Simulation summary

EAM (force field) gives silver (+1.5% biaxial strain in the (110) plane) an energy difference ΔE with respect to the unstrained lattice of 4.138 meV/atom and a ⟨σ∥⟩ (tension positive) of 2.542 GPa. DFT-r2SCAN gives Sr3Sb2O8 [R-3m, rhombohedral] (+1% biaxial strain in the (0001) plane) an energy difference ΔE with respect to the unstrained lattice of 0.942 meV/atom and a ⟨σ∥⟩ (tension positive) of 1.169 GPa.